Computed values

r2SCAN on HSE06 geometries gives an Au-on-In substitution in ZB InP (charge +1, spin 3/2, about Td symmetry, nucleus: P with 4 In at 2.56 Å, 10.54 Å from the atom with the most spin, mean of 12 alike) (remark: the ground state is unsure; the isotropic part lacks core polarization) a ³¹P isotropic hyperfine interaction a$_{iso}$ of 3.27 MHz and a ³¹P dipolar HFC A$_{dip}$ (A∥ = A$_{iso}$ + 2A_dip) of 0.94 MHz. DD-PBE0 on HSE06 geometries gives Si on Ga's site next to a vacancy of Ga in zinc-blende GaP [F-43m] (charge -1, spin 1/2, about C1 symmetry, nucleus: P with 4 Ga at 2.36 to 2.38 Å, 3.84 Å from the atom with the most spin, the higher in isotropic coupling's size of 2 such) (remark: the isotropic part lacks core polarization) a ³¹P isotropic hyperfine interaction a$_{iso}$ of 34.1 MHz and a ³¹P dipolar HFC A$_{dip}$ (A∥ = A$_{iso}$ + 2A_dip) of 15.2 MHz.